Relaxed structures from a DFT study of the Ga vacancy at the Ga core of the 30° Shockley partial in GaP (F-43m)

They can include metastable forms and reference structures, such as a clean host or a free molecule. Learned potentials proposed many of the starting structures, and made any amorphous part.

The defect in the dipole's cell (Ga287P288, charge -1), relaxed in r2SCAN:
575
Lattice="20.6184 -18.908 0.9328 19.5518 18.908 -0.8187 0 0 15.4207" pbc="T T T"
P 12.015 9.046 -0.34
Ga 27.628 9.818 -0.276
P 16.538 5.896 -0.17
Ga 25.451 6.666 -0.183
P 18.742 9.033 -0.157
P 25.414 9.025 -0.195
Ga 14.257 9.838 -0.23
P 14.276 12.205 -0.22
P 21.077 2.739 -0.05
Ga 16.606 3.539 -0.101
Ga 23.298 3.52 -0.07
P 23.23 5.882 -0.132
Ga 18.771 6.673 -0.136
Ga 20.971 9.812 -0.149
P 20.969 12.173 -0.124
Ga 16.518 12.983 -0.143
Ga 23.19 12.955 -0.148
P 16.576 15.344 -0.077
P 23.21 15.316 -0.081
Ga 18.817 16.138 -0.039
P 12.476 -0.443 0.144
P 18.977 -0.4 0.074
Ga 14.633 0.396 0.06
Ga 21.198 0.38 0.061
Ga 25.823 -2.755 0.244
Ga 12.496 -2.81 0.279
P 28.165 -6.677 0.397
Ga 10.317 -6.063 0.45
P 30.41 -3.453 0.396
Ga 30.402 -5.826 0.488
P 10.348 -3.746 0.455
P 8.072 -6.745 0.569
Ga 5.862 -2.794 0.683
Ga 32.669 -2.687 0.794
P 5.905 -0.415 0.817
Ga 3.755 0.421 0.914
P 39.594 -0.4 1.022
Ga 37.366 0.396 1.042
P 32.828 -0.337 1.143
P 4.058 2.769 1.146
Ga 6.327 3.54 1.216
P 6.384 5.902 1.318
Ga 33.146 3.586 1.408
P 33.193 5.944 1.465
Ga 8.639 6.661 1.502
P 9.215 -0.603 1.615
P 10.989 2.696 1.627
P 30.931 2.888 1.595
Ga 28.763 6.723 1.612
P 28.744 9.073 1.637
Ga 10.894 9.862 1.563
Ga 13.218 3.531 1.738
P 13.165 5.892 1.663
P 26.564 5.895 1.739
Ga 15.404 6.681 1.74
P 15.386 9.043 1.71
Ga 24.306 9.806 1.741
Ga 26.633 3.526 1.784
P 19.891 5.886 1.801
Ga 22.118 6.665 1.794
P 22.083 9.026 1.776
Ga 17.622 9.824 1.765
P 17.633 12.187 1.787
P 24.296 12.165 1.764
Ga 19.864 12.97 1.811
P 28.854 -0.401 1.933
P 17.732 2.746 1.852
P 24.415 2.742 1.866
Ga 19.959 3.526 1.866
P 19.913 15.333 1.881
Ga 22.139 16.129 1.871
P 15.66 -0.399 2.041
P 22.319 -0.408 2.005
Ga 11.307 0.372 1.997
Ga 17.875 0.391 2.004
Ga 24.53 0.382 1.981
P 17.993 -16.146 2.091
Ga 20.217 -15.351 2.07
P 20.233 -3.547 2.118
Ga 15.782 -2.758 2.138
Ga 22.459 -2.765 2.124
P 20.29 -12.989 2.155
Ga 15.853 -12.19 2.209
Ga 22.52 -12.202 2.17
P 15.864 -9.83 2.241
P 22.546 -9.84 2.202
Ga 24.782 -9.057 2.248
Ga 18.084 -9.048 2.2
P 18.065 -6.688 2.189
P 24.776 -6.696 2.227
Ga 20.289 -5.906 2.177
P 13.575 -3.561 2.224
P 26.972 -3.543 2.214
Ga 30.916 0.623 2.209
Ga 13.613 -5.922 2.263
Ga 27.013 -5.9 2.297
Ga 9.19 -2.892 2.306
Ga 29.207 -2.709 2.254
P 29.28 -9.868 2.396
Ga 11.418 -9.077 2.369
P 11.405 -6.724 2.399
P 31.531 -6.669 2.447
Ga 6.959 -5.967 2.51
Ga 33.781 -5.903 2.636
P 6.975 -3.613 2.558
Ga 7.211 0.388 2.626
P 33.831 -3.542 2.701
Ga 36.094 -2.774 2.798
P 2.719 -0.408 2.841
Ga 0.514 0.401 2.879
P 36.322 -0.415 2.983
Ga 34.125 0.368 3.033
P 7.499 2.707 3.131
P 34.243 2.755 3.298
Ga 32.098 6.715 3.413
Ga 9.78 3.444 3.479
Ga 29.894 3.687 3.546
P 9.775 5.833 3.462
P 29.86 6.014 3.545
P 12.016 9.041 3.516
Ga 12.014 6.663 3.565
Ga 14.259 9.827 3.628
Ga 27.636 9.829 3.582
P 14.279 12.193 3.642
P 14.355 2.742 3.709
P 27.734 2.752 3.723
P 16.532 5.89 3.686
P 23.236 5.886 3.725
Ga 18.767 6.672 3.719
Ga 25.457 6.673 3.669
P 18.741 9.034 3.697
P 25.42 9.034 3.661
Ga 20.972 9.816 3.706
P 20.978 12.18 3.729
Ga 16.52 12.971 3.719
Ga 23.204 12.967 3.706
P 21.086 2.742 3.807
Ga 16.595 3.53 3.758
Ga 23.305 3.525 3.785
P 16.575 15.332 3.793
P 23.253 15.333 3.77
Ga 18.812 16.129 3.823
P 19.012 -0.402 3.931
P 25.615 -0.409 3.948
Ga 14.482 0.392 3.939
Ga 21.223 0.384 3.925
Ga 27.816 0.369 3.884
P 21.327 -16.14 3.991
Ga 16.895 -15.351 4.039
Ga 23.565 -15.344 4.011
Ga 19.12 -2.76 4.037
P 12.236 -0.418 4.042
P 16.959 -12.985 4.12
P 23.638 -12.983 4.1
Ga 19.179 -12.198 4.091
P 19.198 -9.834 4.125
Ga 21.425 -9.051 4.126
P 21.411 -6.69 4.113
Ga 16.954 -5.907 4.119
Ga 23.644 -5.91 4.14
P 23.591 -3.552 4.075
P 16.905 -3.548 4.063
Ga 12.442 -2.772 4.139
Ga 25.824 -2.76 4.11
Ga 25.881 -12.202 4.168
P 25.915 -9.836 4.189
Ga 14.758 -9.054 4.18
P 14.739 -6.697 4.175
P 28.173 -6.671 4.25
P 12.547 -9.847 4.264
Ga 28.16 -9.047 4.297
Ga 10.261 -5.904 4.314
Ga 30.415 -5.834 4.34
P 10.223 -3.511 4.326
P 30.441 -3.449 4.254
P 8.062 -6.722 4.428
Ga 5.933 -2.794 4.532
Ga 32.735 -2.737 4.64
P 6.18 -0.425 4.627
Ga 3.929 0.395 4.736
Ga 31.014 0.623 4.704
P 39.583 -0.41 4.903
Ga 37.387 0.4 4.948
P 33.076 -0.412 5.003
P 4.086 2.757 4.991
Ga 6.344 3.529 5.056
P 6.393 5.896 5.162
Ga 33.193 3.609 5.254
P 33.211 5.957 5.323
P 31 2.866 5.432
Ga 8.643 6.661 5.35
Ga 10.895 9.86 5.417
P 10.945 2.672 5.507
P 13.152 5.875 5.523
Ga 28.764 6.726 5.498
P 28.746 9.073 5.5
Ga 13.197 3.507 5.604
Ga 26.628 3.533 5.641
P 26.564 5.898 5.597
Ga 15.396 6.669 5.597
Ga 22.117 6.665 5.649
P 15.383 9.033 5.568
P 22.08 9.025 5.632
Ga 17.621 9.817 5.621
Ga 24.302 9.803 5.597
P 17.637 12.179 5.645
P 24.288 12.161 5.625
P 17.736 2.748 5.704
P 24.417 2.742 5.726
Ga 19.962 3.528 5.72
P 19.891 5.887 5.656
Ga 19.868 12.967 5.665
P 19.921 15.33 5.733
Ga 22.148 16.133 5.715
P 15.678 -0.404 5.84
P 29.096 -0.338 5.795
Ga 17.886 0.392 5.83
Ga 20.223 -15.344 5.93
P 22.329 -0.405 5.879
Ga 24.543 0.383 5.87
P 18 -16.141 5.952
P 20.292 -12.981 6.011
Ga 22.521 -12.191 6.027
P 18.068 -6.684 6.05
Ga 20.293 -5.903 6.036
P 13.578 -3.567 6.045
P 20.239 -3.543 5.98
Ga 15.783 -2.763 5.978
Ga 22.466 -2.763 5.987
Ga 11.178 0.364 6.046
Ga 15.871 -12.181 6.066
P 15.871 -9.823 6.101
P 22.551 -9.829 6.057
Ga 18.09 -9.043 6.059
Ga 24.788 -9.046 6.106
P 24.788 -6.683 6.082
Ga 13.618 -5.926 6.103
P 27.004 -3.522 6.068
Ga 29.245 -2.681 6.108
P 29.281 -9.868 6.249
Ga 11.422 -9.083 6.192
P 11.408 -6.732 6.19
Ga 27.03 -5.887 6.152
P 31.532 -6.67 6.305
Ga 6.951 -5.976 6.38
Ga 9.157 -2.889 6.374
Ga 33.787 -5.919 6.501
P 6.949 -3.627 6.453
P 33.839 -3.559 6.575
P 2.761 -0.403 6.639
Ga 36.097 -2.773 6.668
Ga 0.555 0.403 6.705
Ga 7.079 0.406 6.68
P 36.312 -0.409 6.879
Ga 34.124 0.428 6.937
P 7.46 2.735 7.008
P 9.155 -0.596 7.059
P 34.256 2.785 7.163
Ga 9.756 3.464 7.348
P 9.766 5.845 7.32
Ga 32.102 6.724 7.275
Ga 29.914 3.592 7.394
P 29.886 5.949 7.4
Ga 12.01 6.667 7.421
P 12.015 9.044 7.372
Ga 27.627 9.817 7.443
P 16.536 5.897 7.542
Ga 25.451 6.664 7.532
P 25.414 9.024 7.516
Ga 14.261 9.825 7.485
P 14.283 12.188 7.505
P 14.377 2.742 7.562
P 27.735 2.77 7.585
Ga 16.603 3.541 7.61
Ga 23.303 3.522 7.647
P 23.231 5.883 7.581
Ga 18.769 6.675 7.575
P 18.74 9.034 7.555
Ga 20.969 9.813 7.562
P 20.967 12.174 7.588
Ga 16.525 12.971 7.575
Ga 23.188 12.956 7.564
P 23.209 15.317 7.632
Ga 27.942 0.421 7.719
P 21.082 2.74 7.663
P 16.589 15.331 7.652
Ga 18.829 16.132 7.68
P 21.338 -16.139 7.842
P 18.984 -0.398 7.791
P 25.721 -0.395 7.795
Ga 14.629 0.397 7.771
Ga 21.208 0.382 7.789
Ga 16.919 -15.344 7.907
Ga 23.576 -15.345 7.857
P 23.643 -12.984 7.948
P 16.89 -3.541 7.919
P 23.614 -3.54 7.93
Ga 19.11 -2.756 7.893
P 12.473 -0.443 7.854
P 16.966 -12.979 7.981
Ga 19.187 -12.193 7.95
Ga 25.887 -12.21 8.017
P 19.205 -9.83 7.981
P 25.917 -9.841 8.043
Ga 14.751 -9.049 8.038
Ga 21.432 -9.045 7.984
P 14.726 -6.689 8.033
P 21.422 -6.684 7.968
Ga 16.945 -5.902 7.975
Ga 23.656 -5.9 7.996
Ga 12.494 -2.81 7.989
Ga 25.854 -2.753 7.97
P 12.53 -9.825 8.121
P 28.17 -6.674 8.108
P 30.426 -3.458 8.116
Ga 28.16 -9.051 8.152
Ga 10.316 -6.062 8.16
Ga 30.412 -5.845 8.202
P 10.346 -3.746 8.165
P 8.071 -6.745 8.282
Ga 5.861 -2.792 8.395
Ga 32.706 -2.761 8.499
P 5.904 -0.414 8.53
Ga 3.753 0.422 8.63
P 32.999 -0.411 8.83
P 39.643 -0.408 8.753
Ga 37.439 0.4 8.808
P 4.056 2.77 8.859
Ga 6.326 3.54 8.926
P 6.383 5.902 9.029
Ga 33.222 3.602 9.145
P 33.21 5.954 9.183
Ga 8.638 6.661 9.213
P 9.212 -0.603 9.324
P 10.987 2.696 9.338
Ga 28.775 6.704 9.35
P 28.749 9.059 9.349
Ga 10.892 9.863 9.275
Ga 31.039 0.619 9.415
P 30.997 2.912 9.362
Ga 13.216 3.531 9.449
P 13.163 5.892 9.374
P 15.385 9.041 9.429
Ga 26.637 3.53 9.533
P 19.889 5.887 9.511
P 26.569 5.894 9.452
Ga 15.403 6.68 9.454
Ga 22.115 6.667 9.506
P 22.081 9.027 9.487
Ga 17.622 9.822 9.48
Ga 24.304 9.806 9.452
P 17.633 12.184 9.507
P 24.295 12.166 9.474
Ga 19.864 12.969 9.526
P 17.73 2.747 9.561
P 24.425 2.74 9.578
Ga 19.957 3.528 9.576
P 19.914 15.33 9.602
Ga 22.14 16.128 9.588
P 22.365 -0.4 9.717
Ga 11.305 0.373 9.707
Ga 17.87 0.391 9.714
Ga 24.598 0.382 9.721
P 18.011 -16.14 9.818
Ga 20.232 -15.345 9.788
P 20.244 -3.54 9.827
Ga 15.781 -2.759 9.848
Ga 22.473 -2.758 9.839
P 15.656 -0.399 9.75
P 29.005 -0.378 9.753
P 20.297 -12.982 9.869
Ga 15.871 -12.182 9.926
Ga 22.527 -12.196 9.882
P 22.553 -9.833 9.913
Ga 18.091 -9.042 9.912
P 18.071 -6.683 9.899
P 24.787 -6.684 9.938
Ga 20.296 -5.899 9.887
P 13.574 -3.562 9.934
P 27.003 -3.525 9.935
P 15.871 -9.824 9.952
Ga 24.789 -9.048 9.96
Ga 13.613 -5.923 9.973
Ga 27.027 -5.889 10.014
Ga 9.189 -2.892 10.017
Ga 29.261 -2.734 10.017
P 29.278 -9.868 10.108
Ga 11.419 -9.079 10.081
P 11.405 -6.727 10.107
P 31.527 -6.668 10.168
Ga 6.958 -5.965 10.221
P 6.974 -3.612 10.269
Ga 7.211 0.389 10.338
Ga 33.779 -5.906 10.355
P 33.823 -3.551 10.436
Ga 36.084 -2.773 10.514
P 2.727 -0.41 10.564
Ga 0.525 0.4 10.616
P 36.31 -0.412 10.695
P 7.499 2.708 10.842
Ga 34.11 0.378 10.871
P 34.25 2.771 11.052
Ga 32.097 6.713 11.139
Ga 9.78 3.445 11.19
P 9.775 5.834 11.173
P 12.014 9.043 11.228
P 29.879 5.959 11.259
Ga 12.014 6.666 11.276
Ga 14.255 9.835 11.343
Ga 27.637 9.826 11.29
P 14.354 2.742 11.419
Ga 29.928 3.61 11.411
P 16.531 5.89 11.398
P 23.236 5.886 11.431
Ga 18.766 6.671 11.431
Ga 25.456 6.674 11.385
P 18.742 9.033 11.41
P 25.42 9.035 11.368
Ga 20.972 9.816 11.417
P 14.271 12.201 11.364
P 20.979 12.179 11.442
Ga 16.512 12.98 11.434
Ga 23.204 12.966 11.418
P 21.084 2.742 11.511
P 27.739 2.755 11.455
Ga 16.594 3.53 11.468
Ga 23.304 3.525 11.497
P 16.561 15.339 11.513
P 23.255 15.332 11.484
Ga 18.8 16.13 11.538
P 19.014 -0.402 11.632
Ga 14.479 0.391 11.648
Ga 21.225 0.384 11.621
P 21.329 -16.14 11.711
Ga 23.567 -15.344 11.726
Ga 19.121 -2.759 11.744
P 25.726 -0.39 11.669
Ga 16.897 -15.345 11.768
P 16.964 -12.979 11.839
P 23.638 -12.983 11.813
Ga 19.182 -12.193 11.805
P 19.201 -9.83 11.837
Ga 21.429 -9.046 11.837
P 21.417 -6.685 11.823
Ga 16.955 -5.907 11.828
P 16.905 -3.548 11.771
P 23.606 -3.541 11.784
Ga 12.441 -2.773 11.849
Ga 25.844 -2.746 11.837
P 12.234 -0.418 11.751
Ga 27.977 0.401 11.779
Ga 25.88 -12.202 11.879
P 25.914 -9.837 11.901
Ga 14.758 -9.055 11.893
P 14.739 -6.698 11.884
Ga 23.651 -5.901 11.852
P 12.546 -9.848 11.973
Ga 28.157 -9.047 12.009
P 28.168 -6.674 11.966
Ga 10.261 -5.905 12.024
P 10.222 -3.511 12.035
P 30.434 -3.45 12.004
P 8.063 -6.724 12.135
Ga 30.403 -5.82 12.062
Ga 5.934 -2.793 12.244
Ga 32.716 -2.605 12.335
P 6.184 -0.425 12.34
P 32.673 -0.271 12.548
Ga 3.935 0.394 12.453
P 39.555 -0.408 12.623
Ga 37.341 0.39 12.682
P 4.088 2.757 12.704
Ga 6.345 3.53 12.767
P 6.394 5.896 12.873
Ga 33.065 3.603 12.99
P 33.202 5.958 13.041
Ga 8.643 6.663 13.061
Ga 10.893 9.867 13.129
P 30.99 2.622 13.174
P 10.946 2.672 13.218
P 13.152 5.876 13.233
Ga 28.773 6.715 13.203
P 28.746 9.066 13.202
Ga 13.197 3.508 13.314
P 26.564 5.9 13.304
Ga 15.396 6.671 13.308
P 15.382 9.035 13.279
P 22.081 9.024 13.341
Ga 17.62 9.819 13.332
Ga 24.303 9.802 13.306
P 24.29 12.16 13.334
P 17.735 2.746 13.412
P 24.408 2.739 13.43
Ga 19.961 3.527 13.427
Ga 26.62 3.535 13.372
P 19.891 5.886 13.365
Ga 22.118 6.664 13.358
P 17.635 12.181 13.355
Ga 19.866 12.969 13.375
P 19.918 15.331 13.442
Ga 22.145 16.132 13.425
P 15.678 -0.405 13.547
Ga 17.885 0.39 13.533
Ga 20.213 -15.347 13.647
P 22.322 -0.407 13.568
P 29.263 -0.261 13.632
Ga 24.538 0.375 13.551
P 17.992 -16.147 13.676
P 20.287 -12.985 13.725
Ga 22.516 -12.195 13.739
Ga 20.291 -5.903 13.745
P 20.236 -3.545 13.686
Ga 15.783 -2.763 13.687
Ga 22.462 -2.764 13.691
Ga 15.856 -12.182 13.781
P 15.869 -9.823 13.812
P 22.546 -9.834 13.769
Ga 24.783 -9.051 13.817
Ga 18.087 -9.043 13.77
P 18.067 -6.684 13.759
P 24.781 -6.69 13.794
Ga 13.617 -5.927 13.813
P 13.578 -3.567 13.755
P 26.997 -3.531 13.785
Ga 29.206 -2.584 13.83
Ga 11.179 0.364 13.757
Ga 11.42 -9.084 13.902
P 11.408 -6.732 13.899
Ga 27.018 -5.885 13.866
P 29.281 -9.867 13.96
P 31.524 -6.665 14.018
Ga 6.953 -5.977 14.088
Ga 9.159 -2.889 14.085
Ga 33.764 -5.87 14.206
P 6.951 -3.628 14.163
P 33.797 -3.505 14.276
P 2.753 -0.403 14.349
Ga 36.052 -2.741 14.372
Ga 0.543 0.399 14.414
Ga 7.084 0.407 14.391
Ga 33.845 0.424 14.525
P 36.137 -0.374 14.56
P 7.463 2.736 14.719
P 9.158 -0.597 14.771
P 34.202 2.776 14.863
Ga 29.925 3.566 15.012
P 9.767 5.847 15.03
Ga 32.077 6.724 14.98
Ga 9.758 3.465 15.059
P 29.87 5.939 15.108
Ga 12.011 6.669 15.131
Ga 27.852 0.363 15.337
P 14.379 2.742 15.273
P 27.724 2.748 15.283
P 25.634 -0.405 15.495
P 21.336 -16.143 15.554
Ga 16.864 -15.358 15.612
Ga 23.574 -15.347 15.568
P 23.591 -3.553 15.639
P 16.888 -3.543 15.629
Ga 19.107 -2.758 15.6
P 16.951 -12.989 15.69
P 23.641 -12.986 15.659
Ga 19.171 -12.202 15.66
Ga 25.885 -12.212 15.728
P 19.197 -9.838 15.691
Ga 21.423 -9.053 15.694
Ga 14.745 -9.05 15.747
P 14.724 -6.689 15.743
P 21.411 -6.693 15.678
Ga 16.943 -5.903 15.685
Ga 23.643 -5.91 15.704
P 12.525 -9.823 15.833
P 25.915 -9.844 15.753
Ga 28.157 -9.05 15.862
